Calculated properties

Formula; Symmetry; Case; Functional; Remark; Highest-frequency Γ mode without LO–TO splitting [cm^-1]
C11b Ti₂Pd; -; -2.25% [100] uniaxial strain, lateral dimensions fixed; DFT-LDA; without LO-TO splitting; 332
SrZrO3; R-3c; -; DFT (r2SCAN); without LO-TO splitting; 801